PBEsol gives a neutral Ag vacancy (next to 6 Ag and 6 Al) in Ag3Al5 (P2/m, monoclinic) (32-atom cell) a near-Fermi-level density of states (DOS, window half-width ≈ 0.4 eV) of 0.307 states/eV per atom.

HSE06 gives neutral antisite P on the Cu sublattice (7-fold site) in La2Cu6P3 (P31m, trigonal) (33-atom cell) a near-Fermi-level density of states (DOS, window half-width ≈ 0.4 eV) of 0.267 states/eV per atom.

r²SCAN gives Lu substituting for Sc (site 3 of 4) in Sc5Ga3 (C2/m, monoclinic) (1 in 20) a near-Fermi-level density of states (DOS, window half-width ≈ 0.4 eV) of 0.791 states/eV per atom.

PBEsol predicts that a neutral Zr vacancy (12-fold site) in Zr3B4 (Immm, orthorhombic) (35-atom cell) has a near-Fermi-level density of states (DOS, window half-width ≈ 0.4 eV) of 0.505 states/eV per atom.

r²SCAN predicts that a neutral native Fe interstitial in Ti3Fe (Cmcm, orthorhombic) (24-atom cell) has a near-Fermi-level density of states (DOS, window half-width ≈ 0.4 eV) of 1.024 states/eV per atom.

r2SCAN+SOC gives Ga substituting for Zn in TiZnIn2 (P4/mmm) (1 in 8) a near-Fermi-level density of states (DOS, window half-width ≈ 0.4 eV) of 0.388 states/eV per atom.

r²SCAN predicts that neutral antisite Zr on the Te sublattice (next to 2 Ti and 1 Zr) in a sheet of Zr2TiTe6 (27-atom cell) has a near-Fermi-level density of states (DOS, window half-width ≈ 0.4 eV) of 0.528 states/eV per atom.

HSE06 gives a neutral S vacancy in BaCu3S3 (R-3, rhombohedral) (28-atom cell) a near-Fermi-level density of states (DOS, window half-width ≈ 0.4 eV) of 0.335 states/eV per atom.

HSE06 predicts that As substituting for Se (site 2 of 3) in TiMo3S5Se3 (Cm, monoclinic) (1 in 6) has a near-Fermi-level density of states (DOS, window half-width ≈ 0.4 eV) of 0.336 states/eV per atom.

r2SCAN+rVV10+SOC predicts that I substituting for S (site 5 of 10) in Ta2NbMo2S10 (P1) (1 in 20) has a near-Fermi-level density of states (DOS, window half-width ≈ 0.4 eV) of 0.354 states/eV per atom.

HSE12s gives a substitutional Si atom in bcc molybdenum (1 in 32) a near-Fermi-level density of states (DOS, window half-width ≈ 0.4 eV) of 0.450 states/eV per atom.

r²SCAN predicts that a neutral Ag vacancy (next to 11 Ag and 1 Ir) in IrAg8 (I4/mmm, tetragonal) (27-atom cell) has a near-Fermi-level density of states (DOS, window half-width ≈ 0.4 eV) of 0.454 states/eV per atom.

PBEsol gives FeIr2Pt (I-4m2, tetragonal) a near-Fermi-level density of states (DOS, window half-width ≈ 0.4 eV) of 1.066 states/eV per atom, a spin polarization ratio near the Fermi energy of -9.28 % and a maximum local spin moment of 2.789 Bohr magnetons.

optB88-vdW predicts that TaFeGe (P-62m, hexagonal) (remark: doubtful: the result may owe much to the strain of another method's geometry) has a near-Fermi-level density of states (DOS, window half-width ≈ 0.4 eV) of 0.795 states/eV per atom.

PBEsol predicts that LaNiAl (P2_1/c, monoclinic) has a near-Fermi-level density of states (DOS, window half-width ≈ 0.4 eV) of 0.631 states/eV per atom.

HSE06 predicts that Rh substituting for Co (site 2 of 3) in Ti3IrCo2 (P-3m1, trigonal) (1 in 12) has a near-Fermi-level density of states (DOS, window half-width ≈ 0.4 eV) of 0.371 states/eV per atom, a spin polarization ratio near the Fermi energy of 57.32 %, a total spin moment ms of the cell of 15.68 Bohr magnetons and a maximum local spin moment of 1.845 Bohr magnetons.

r²SCAN gives Ti3Ta4NbC4 (P3m1, trigonal) a near-Fermi-level density of states (DOS, window half-width ≈ 0.4 eV) of 0.597 states/eV per atom.

r²SCAN gives Au substituting for Pt (4-fold site) in Sr2RuPt3Ge4 (P-4m2, tetragonal) (1 in 9) a near-Fermi-level density of states (DOS, window half-width ≈ 0.4 eV) of 0.407 states/eV per atom.

LDA gives Mg9In2Al (P4/mmm, tetragonal) a near-Fermi-level density of states (DOS, window half-width ≈ 0.4 eV) of 0.390 states/eV per atom.

PBEsol predicts that a neutral Ca vacancy (site 1 of 2) in Ca2Au2PSb (P3m1) (24-atom cell) (remark: doubtful) has a near-Fermi-level density of states (DOS, window half-width ≈ 0.4 eV) of 0.256 states/eV per atom.

HSE06 predicts that Hf substituting for Zr (13-fold site) in Zr3Ni2Si4 (C2/m) (1 in 9) has a near-Fermi-level density of states (DOS, window half-width ≈ 0.4 eV) of 0.281 states/eV per atom.

rev-vdW-DF2 gives TiVW4N6 (Pm, monoclinic) a near-Fermi-level density of states (DOS, window half-width ≈ 0.4 eV) of 0.436 states/eV per atom.

optB88-vdW+U+SOC gives La3Pt2In3 (P-62m, hexagonal) a near-Fermi-level density of states (DOS, window half-width ≈ 0.4 eV) of 0.646 states/eV per atom.

r²SCAN gives Al substituting for Zn (4-fold site) in Ba2Au4AgZn3 (C222) (1 in 9) a near-Fermi-level density of states (DOS, window half-width ≈ 0.4 eV) of 0.414 states/eV per atom.

r2SCAN+SOC gives a neutral W vacancy (site 2 of 3) in Ta2NbW5 (Pmm2, orthorhombic) (32-atom cell) a near-Fermi-level density of states (DOS, window half-width ≈ 0.4 eV) of 0.784 states/eV per atom.

PBEsol gives a neutral Nb vacancy (site 4 of 5) in Nb11Mo (C2/m, monoclinic) (36-atom cell) a near-Fermi-level density of states (DOS, window half-width ≈ 0.4 eV) of 1.264 states/eV per atom.

PBEsol gives neutral antisite Rh on the Ge sublattice (9-fold site) in ZrRh6Ge4 (P-6m2, hexagonal) (33-atom cell) a near-Fermi-level density of states (DOS, window half-width ≈ 0.4 eV) of 0.667 states/eV per atom.

N12 predicts that ordered Zr0.5Ti0.5AsTe (Imm2, orthorhombic) has a near-Fermi-level density of states (DOS, window half-width ≈ 0.4 eV) of 0.257 states/eV per atom.

MS1 gives Cu substituting for Co (site 2 of 3) in NbCo5Al4 (P4/mmm, tetragonal) (1 in 20) a near-Fermi-level density of states (DOS, window half-width ≈ 0.4 eV) of 0.367 states/eV per atom.

TM gives Au2AgIn2Sn (P-4m2, tetragonal) (remark: doubtful) a near-Fermi-level density of states (DOS, window half-width ≈ 0.4 eV) of 0.401 states/eV per atom.

BEEF-vdW gives Fe substituting for Ru in TaRuCoZn (F-43m, cubic) (1 in 8) a near-Fermi-level density of states (DOS, window half-width ≈ 0.4 eV) of 0.331 states/eV per atom.

PBEsol predicts that Ge substituting for Si in GdFeSi (P4/nmm) (1 in 8) has a near-Fermi-level density of states (DOS, window half-width ≈ 0.4 eV) of 0.930 states/eV per atom, a spin polarization ratio near the Fermi energy of -5.60 %, a total spin moment ms of the cell of 58.89 Bohr magnetons and a maximum local spin moment of 7.062 Bohr magnetons.